Task: estimate the r²SCAN+rVV10 result for C15 GdPt2.
Answer: Gd spin moment 7.10 μB